Computed values

compound  space group  system  method  remark  result
GeSiC  Cm  P replacing C (site 1 of 2), 1/12 substitution  SevenNet-0 (machine-learned potential)  doubtful: it relaxed to a cell whose proportions differ from the given one's by over 8%  ΔE<sub>sub</sub> -0.71 eV
MoPt2  Immm  (100) surface, 8.2 Å film  r2SCAN  -  electronic density of states near the Fermi level (within about 0.2 eV) 0.731 states/eV per atom
Ga2SSeTe  Cc  (010) facet, 13.7 Å thick film  MACE-MPA-0+D3(BJ) (machine-learned potential)  -  surface energy per unit area 0.68 J m⁻²
A15 niobium-germanium  Pm-3n  Ta replacing Nb, 1/24 substitution  r2SCAN  -  ΔE<sub>sub</sub> 0.17 eV
MgSnSi2O6  -  neutral O vacancy (next to 1 Mg and 2 Si) in a sheet, 30-atom cell, from the pure elements  HSE06  doubtful: it includes the strain energy of another functional's geometry  energy of formation 6.33 eV
Ti<sub>5</sub>Se<sub>4</sub>  I4/m  -  PBEsol+DMFT  -  largest screened d-shell local moment in the paramagnetic phase 0.238 μB; maximum instantaneous local moment of a d shell 1.651 μB
Zn<sub>2</sub>CdS<sub>2</sub>Te  P3m1  -  r²SCAN+D4  -  computed largest eigenvalue gap in the neighborhood of the Fermi level 0.726 eV; computed energy gap between occupied and unoccupied states 0.726 eV
Al<sub>4</sub>Ir<sub>5</sub>Mo  P4/mmm  -  HSE06  doubtful: it includes the strain energy of another functional's geometry  E<sub>f</sub> -0.98 eV/atom